{"compound": "wurtzite gallium mononitride", "space_group": "P63mc, no. 186", "system": "carbon–cadmium defect pair (CGa–CdGa)", "method": "HSE06 hybrid DFT", "remark": "shallow levels aren't counted", "maximum stable defect charge q [e]": 1, "most negative thermodynamically stable charge state [e]": 0}